With PBEsol+DMFT, we obtain for MnFe3B4 in Cm a largest lasting moment of a d shell in the paramagnet of 1.588 μB and a largest instantaneous moment of a d shell of 2.380 μB.
Calculations on Mo<sub>4</sub>Co<sub>3</sub>Ir<sub>3</sub> in P3m1 with PBEsol+DMFT yield a largest lasting moment of a d shell in the paramagnet of 0.863 μB, a largest instantaneous moment of a d shell of 1.777 μB and a mass enhancement of the quasiparticles of 1.724.
With PBEsol+DMFT, we obtain for CrRh<sub>2</sub>Sn in Fm-3m a largest lasting moment of a d shell in the paramagnet of 3.971 μB and a largest instantaneous moment of a d shell of 4.115 μB.
With PBEsol+DMFT, we obtain for BaMoAsO<sub>6</sub> in P-31m a largest lasting moment of a d shell in the paramagnet of 0.577 μB, a largest instantaneous moment of a d shell of 1.646 μB and a mass enhancement of the quasiparticles of 1.558.
With PBEsol+DMFT, we obtain for YCr<sub>2</sub>Ga<sub>2</sub> in I4/mmm a largest lasting moment of a d shell in the paramagnet of 1.652 μB, a largest instantaneous moment of a d shell of 2.684 μB and a mass enhancement of the quasiparticles of 2.738.
Calculations on FeCo2Ni2Pt in Cm with PBEsol+DMFT yield a largest lasting moment of a d shell in the paramagnet of 2.515 μB and a largest instantaneous moment of a d shell of 2.755 μB.
Calculations on Fe<sub>6</sub>BSi<sub>2</sub> in P-62m (-1.5% (0001) biaxial strain) with PBEsol+DMFT yield a largest lasting moment of a d shell in the paramagnet of 1.535 μB, a largest instantaneous moment of a d shell of 2.138 μB and a mass enhancement of the quasiparticles of 3.481.
With PBEsol+DMFT, we obtain for CuInW<sub>2</sub>O<sub>8</sub> in C2/c a largest lasting moment of a d shell in the paramagnet of 0.000 μB and a largest instantaneous moment of a d shell of 0.240 μB.
Calculations on Fe3In in Pm-3n with PBEsol+DMFT yield a largest lasting moment of a d shell in the paramagnet of 2.096 μB and a largest instantaneous moment of a d shell of 2.503 μB.
Calculations on Cr<sub>2</sub>MoVN<sub>4</sub> in P-6m2 (-2.25% (0001) biaxial strain) with PBEsol+DMFT yield a largest lasting moment of a d shell in the paramagnet of 0.430 μB, a largest instantaneous moment of a d shell of 1.906 μB and a mass enhancement of the quasiparticles of 1.462.
Calculations on Mn<sub>2</sub>Pt<sub>3</sub>Ni<sub>2</sub> in R3m with PBEsol+DMFT yield a largest lasting moment of a d shell in the paramagnet of 3.635 μB and a largest instantaneous moment of a d shell of 3.781 μB.
With PBEsol+DMFT, we obtain for RuAl<sub>4</sub>Ni<sub>5</sub> in P3m1 a largest lasting moment of a d shell in the paramagnet of 0.366 μB, a largest instantaneous moment of a d shell of 1.536 μB and a mass enhancement of the quasiparticles of 1.910.
Calculations on Zr3Rh2Pt in P4/mmm with PBEsol+DMFT yield a largest lasting moment of a d shell in the paramagnet of 0.074 μB, a largest instantaneous moment of a d shell of 1.231 μB and a mass enhancement of the quasiparticles of 1.041.
With PBEsol+DMFT, we obtain for Cs<sub>2</sub>NbBr<sub>4</sub>I<sub>2</sub> in I4/mmm (in the Rb<sub>2</sub>NbBr<sub>4</sub>I<sub>2</sub> lattice) a largest lasting moment of a d shell in the paramagnet of 0.957 μB and a largest instantaneous moment of a d shell of 1.700 μB.
Calculations on TaWCo<sub>4</sub>Al<sub>2</sub> in P4/mmm with PBEsol+DMFT yield a largest lasting moment of a d shell in the paramagnet of 0.518 μB, a largest instantaneous moment of a d shell of 1.461 μB and a mass enhancement of the quasiparticles of 1.842.
Calculations on TiTa<sub>2</sub>Mo in Fm-3m with PBEsol+DMFT yield a largest lasting moment of a d shell in the paramagnet of 0.329 μB, a largest instantaneous moment of a d shell of 1.731 μB and a mass enhancement of the quasiparticles of 1.126.
Calculations on WTi<sub>2</sub>IrO<sub>8</sub> in Cmm2 (under 15 GPa) with PBEsol+DMFT yield a largest lasting moment of a d shell in the paramagnet of 0.037 μB, a largest instantaneous moment of a d shell of 1.195 μB and a mass enhancement of the quasiparticles of 1.020.
With PBEsol+DMFT, we obtain for KNi<sub>2</sub>Se<sub>2</sub> in I4/mmm a largest lasting moment of a d shell in the paramagnet of 0.257 μB, a largest instantaneous moment of a d shell of 1.054 μB and a mass enhancement of the quasiparticles of 1.734.
Calculations on rhombohedral BFO in R3c (under +1.8% shear between [0001] and [11-20]) with PBEsol+DMFT yield a largest lasting moment of a d shell in the paramagnet of 4.687 μB and a largest instantaneous moment of a d shell of 4.715 μB.
With PBEsol+DMFT, we obtain for MnPt<sub>9</sub>Au<sub>2</sub> in P4/mmm (-0.75% (100) biaxial strain) a largest lasting moment of a d shell in the paramagnet of 4.005 μB and a largest instantaneous moment of a d shell of 4.109 μB.
With PBEsol+DMFT, we obtain for Co<sub>2</sub>AuSn in P4/mmm (-1% (100) biaxial strain) a largest lasting moment of a d shell in the paramagnet of 0.556 μB, a largest instantaneous moment of a d shell of 1.476 μB and a mass enhancement of the quasiparticles of 1.981.
Calculations on Ti3V2N4 in C2/m (at 4 GPa) with PBEsol+DMFT yield a largest lasting moment of a d shell in the paramagnet of 0.115 μB, a largest instantaneous moment of a d shell of 1.799 μB and a mass enhancement of the quasiparticles of 1.230.
With PBEsol+DMFT, we obtain for LaMnRuP<sub>2</sub> in F222 a largest lasting moment of a d shell in the paramagnet of 0.341 μB, a largest instantaneous moment of a d shell of 1.923 μB and a mass enhancement of the quasiparticles of 1.248.
Calculations on CaV2Se4 in C2/m with PBEsol+DMFT yield a largest lasting moment of a d shell in the paramagnet of 1.991 μB and a largest instantaneous moment of a d shell of 2.443 μB.
Calculations on MgTi<sub>2</sub>O<sub>4</sub> in Fd-3m with PBEsol+DMFT yield a largest lasting moment of a d shell in the paramagnet of 0.395 μB, a largest instantaneous moment of a d shell of 1.347 μB and a mass enhancement of the quasiparticles of 1.729.
Calculations on BiCrCl<sub>6</sub> in C2 with PBEsol+DMFT yield a largest lasting moment of a d shell in the paramagnet of 3.037 μB and a largest instantaneous moment of a d shell of 3.192 μB.
With PBEsol+DMFT, we obtain for Ti2C in P-3m1 a largest lasting moment of a d shell in the paramagnet of 0.103 μB, a largest instantaneous moment of a d shell of 1.560 μB and a mass enhancement of the quasiparticles of 1.133.
Calculations on LaCoSn6 in P4/mmm with PBEsol+DMFT yield a largest lasting moment of a d shell in the paramagnet of 0.300 μB, a largest instantaneous moment of a d shell of 1.374 μB and a mass enhancement of the quasiparticles of 1.164.
With PBEsol+DMFT, we obtain for Hf3TiP4 in P-6m2 (P-6m2 order with 0% unlike pairs) a largest lasting moment of a d shell in the paramagnet of 0.111 μB, a largest instantaneous moment of a d shell of 1.601 μB and a mass enhancement of the quasiparticles of 1.067.
Calculations on TiTa<sub>2</sub>Ge<sub>2</sub> in P4/mbm (under +6.75% shear between [001] and [100]) with PBEsol+DMFT yield a largest lasting moment of a d shell in the paramagnet of 0.092 μB, a largest instantaneous moment of a d shell of 1.600 μB and a mass enhancement of the quasiparticles of 1.078.
Calculations on Ta<sub>2</sub>VSnSe<sub>8</sub> in P3m1 ([11-20] axis strained uniaxially by -1%) with PBEsol+DMFT yield a largest lasting moment of a d shell in the paramagnet of 1.241 μB, a largest instantaneous moment of a d shell of 2.143 μB and a mass enhancement of the quasiparticles of 1.732.
Calculations on YCuO<sub>3</sub> in R-3c (-0.8% (0001) biaxial strain) with PBEsol+DMFT yield a largest lasting moment of a d shell in the paramagnet of 0.125 μB, a largest instantaneous moment of a d shell of 0.952 μB and a mass enhancement of the quasiparticles of 1.343.